Simulation summary

- InGaZnO₄ (amorphous, low density, 5.53 g/cm³), O atom (bonded to 2 In and 1 Ga; 3.28 Å from the defect) at an O vacancy (charge 0; the missing O was bonded to 1 In, 1 Ga and 1 Zn; nearest metals Ga at 1.5 Å, Zn at 1.7 Å, In at 2.1 Å, Ga at 2.8 Å and Ga at 3.3 Å): LAK on r²SCAN geometries (remark: such values missed their lab check; a learned potential made the glass) C_Q(¹⁷O) 4.20 MHz